Calculated properties

With DFT-r2SCAN, we obtain for KEuSiS4 (#4) a d ln μ/d ln V of the magnetic moment μ of 0.09 and a bulk modulus −V(∂P/∂V) of 22.0 GPa.